First-principles data

## MgZn$_{6}$O$_{7}$ (No. 160)
MACE-MPA-0 (machine-learned potential) results
bulk elastic modulus: 128 GPa

## Sc$_{4}$CuAg$_{5}$ (No. 65)
r2SCAN results
average distance from Cu to its 14 nearest neighbors: 3.105 Å